When the point defect Cu<sub>i</sub> in monoclinic hafnium oxide [P2<sub>1</sub>/c, No. 14] (spin state with total moment 0 μB for defect charge +1 and 1 μB for defect charge 0) is calculated with HSE06 + one-dimensional multiphonon theory (remark: one charge is never the lowest (negative U); from an extrapolated curve; near or past the s-wave limit, so it only shows fast capture; such values missed their lab check badly, and real capture can be far faster), the direct multiphonon capture cross-section at 300 K (electron capture at charge +1) is 3.2e-13 cm², the direct multiphonon capture cross-section at 150 K (electron capture at charge +1) is 6.3e-13 cm², the direct multiphonon capture cross-section at 450 K (electron capture at charge +1) is 2.2e-13 cm², the direct multiphonon capture coefficient at 300 K (electron capture at charge +1) is 3e-06 cm³/s and the activation energy of the capture cross-section near 300 K (electron capture at charge +1) is -0.02 eV.